ScMo3B6 (Amm2) by r²SCAN -> average volume per atom 10 Å³/atom
La5B2O2N4 (C2/m) by r2SCAN+rVV10 -> average volume per atom 15 Å³/atom